We ran r2SCAN meta-GGA on PaNiLiS3 in P2_1/m and found that its electron band mass is 9.80 m_0.